DFT results

Co3Ga in P4/mmm, (101) surface
functional: r²SCAN
work function φ: 4.43 eV

I5YYb in P2_1/c
functional: r²SCAN+rVV10
calculated minimum vertical gap between the valence and conduction bands: 0.56 eV

AsSe6Si2V6 in P1
functional: r²SCAN
bulk modulus K: 32 GPa

SSi in Pmna
functional: HSE06
calculated E_gap: 2.51 eV

B2Fe2Th in I4/mmm, spin-restricted
functional: r²SCAN
volume: 12.9 Å3/atom

BBe3Si2Zr3 in Fdd2
functional: r²SCAN
bulk modulus K: 153 GPa

MnNi2Si5Y2 in Ibam
functional: r²SCAN
shear elastic modulus: 83 GPa
modulus of elasticity: 203 GPa

Cr6Ru in P2_1/m
functional: r²SCAN
density ρ: 7.41 g/cm^3
decomposition energy ΔEd (compound minus competing phases): 25 meV per atom
cohesive energy of the solid: 3.86 eV/atom
electronic density of states at the Fermi level N(EF): 0.21 per eV per atom